DFT results

initially bare amorphous InGaZnO4, then modified (O replaced by 2 F: 7.7 per nm²), recoil ejection of In from the surface, kick along the outward normal to the In atom, which has 2 In-O and 4 In-F bonds to the surface and lies 1.78 Å below the highest atom, 1.16 nm² cell at 0 K, one trajectory after a recoil of 8.822 eV, the departing fragment being the kicked atoms with any ligands that hung on them, less any that have broken away
functional: r2SCAN molecular dynamics
remark: may be off, as the trajectory didn't conserve energy well; a learned potential made the glass
local magnetic moment of the ejected fragment (atomic spheres) at 14.87 fs: 0.00 μB
local magnetic moment of the ejected fragment (atomic spheres) at 31.3 fs: 0.00 μB
local magnetic moment of the ejected fragment (atomic spheres) at 49.3 fs: 0.00 μB
local magnetic moment of the ejected fragment (atomic spheres) at 70.3 fs: 0.00 μB
local magnetic moment of the ejected fragment (atomic spheres) at 106.3 fs: 0.00 μB
local magnetic moment of the ejected fragment (atomic spheres) at 166.31 fs: 0.00 μB